Lu3Y (P63/mmc, #194)
functional: r²SCAN
V/N: 30.4 A^3/atom

Ti4ZnGa5 (P4/m), (100) surface
functional: r²SCAN
surface energy: 1.71 J/m2

La12Co5In (Immm)
functional: r²SCAN
maximum local moment m_max: 1.56 μB
magnetization: 0.02 T
magnitude of the spin polarization at the Fermi level: 3 %

Na8As2Te (Immm)
functional: r²SCAN
net magnetic moment μ: 0.00 μ_B/atom

Li2SrCl4 (I-42d, #122)
functional: HSE06
calculated bandgap energy: 6.86 eV

AgAlSeS (Cc)
functional: HSE06
calculated bandgap energy: 2.69 eV

Fe3Ir5 (Cmmm, #65)
functional: r²SCAN
net magnetic moment μ: 0.00 μ_B/atom

LaPd2Ga3 (P6/mmm, #191)
functional: r2SCAN+rVV10
formation energy from the elements: -0.81 eV atom⁻¹

Zr6Cu7Zn16 (Fm-3m)
functional: r²SCAN
V/N: 14.9 A^3/atom

CoNb3S6 (P6322, #182), bands: pbesol
functional: PBEsol+Gutzwiller
ratio of the Gutzwiller effective mass to the band mass: 1.16
electronic specific heat coefficient per formula unit (Gutzwiller approximation): 16.3 mJ/(mol K²)
Gutzwiller rms local moment √⟨m_z²⟩ at the most magnetic site: 1.65 μB

WFe2 (I4/mmm), (110) surface
functional: r²SCAN
surface energy: 2.94 J/m2

Cu2ZnSiTe4 (I-4)
functional: r²SCAN
V/N: 26.6 A^3/atom

Li8Fe4O11 (P1, #1)
functional: PBE0
V/N: 9.1 A^3/atom

diamond-cubic Ge
functional: AFQMC on cohesion (with the RPA's size correction)
AFQMC atomization energy per atom: 4.023 eV atom⁻¹
proportion of the cohesion energy arising from correlation effects: 46 %
measured: cohesive energy = 374.5 kJ/mol (heat of sublimation)

LiZrAs (P4/nmm, #129)
functional: r²SCAN
compression modulus: 90 GPa

AgAlTe2 (I-42d)
functional: a photovoltaic cell's simulation (drift-diffusion, with HSE06's gap and AMSET on r2SCAN's bands)
monochromatic cell efficiency η at 520 nm: 53.2 %
FF under 520 nm laser irradiation: 85 %
short-circuit current density Jsc normalized to laser irradiance at 520 nm: 415 mA/W
open-circuit voltage under 520 nm laser illumination: 1.50 V